Computed values

At the r²SCAN level, NdPt2Si2 (P4/nmm, no. 129) shows an average atomic basin volume of neodymium from Bader analysis of 18.3 Å3, an average atomic basin volume of platinum from Bader analysis of 23.2 Å3 and an average atomic basin volume of silicon from Bader analysis of 12.0 Å3.
At the r²SCAN level, Mg3Ir4Al7 (C2/m, no. 12) shows an elastic constant C44 of 26.5 GPa, an elastic constant C55 of 64.0 GPa, an elastic constant C66 of 85.5 GPa, an elastic constant C15 of 4.5 GPa, an elastic constant C25 of 12.1 GPa and an elastic constant C35 of -23.4 GPa.
At the r2SCAN with spin–orbit coupling level, MgHg(SO4)2 (C2/m) shows a magnitude of the valence-band spin splitting of 0.00 meV, a spin-splitting coefficient αVB of 0.00 eV Å, a conduction band spin-splitting energy of 0.00 meV and a linear spin-splitting coefficient of the conduction band of 0.00 eV Å.
At the r2SCAN+rVV10 level, C10H8N14Zn (P-1, no. 2) shows an elastic constant C44 of 9.7 GPa, an elastic constant C55 of 5.6 GPa, an elastic constant C66 of 4.3 GPa, an elastic constant C14 of -3.1 GPa, an elastic constant C15 of 1.7 GPa and an elastic constant C16 of -1.2 GPa.
According to r²SCAN, V3W3B8 (Pmm2, no. 25) has an incompressibility of 320 GPa.
According to r2SCAN+rVV10, V2OF8 (P2/c, no. 13) has a nearest-neighbour bond length d(V–O) of 1.61 Å and a nearest-neighbour bond length d(V–F) of 1.69 Å.
At the r²SCAN level, DyTm2N3 (P-3m1, no. 164) shows a ΔEf of -2.08 eV per atom.
According to r2SCAN+U, Na2MnO2 (C2/c) has a dE_g/dP of 31.8 meV/GPa, a theoretical change in band gap per unit volumetric strain of -2.03 eV, a theoretical change in the smallest direct energy gap per unit volumetric strain of -1.77 eV, a d ln μ/d ln V of the magnetic moment μ of 0.07 and a B of 63.8 GPa.